Formula & Case & Theory & Remark & Energy barrier relative to the adsorbed reactants [eV] & Energy of the transition state with respect to the infinitely separated reactants [eV] & Reverse barrier from the adsorbed products [eV] \\
\hline
α-cristobalite SiO2(101) with 4.9 single silanols per nm² & reaction O-GaMe2* + MeNH2 → O-GaMe(NHMe)* + CH4 (co-reactant's ligand exchange; following O-H* + GaMe3 → O-GaMe2* + CH4; the grafted Ga is bonded to one O and one OH of the surface), 1.63 nm² cell & HSE06-D3(BJ)//r2SCAN+rVV10 & r2SCAN+rVV10 missed its lab check on barriers & 1.35 & 0.13 & 0.63 \\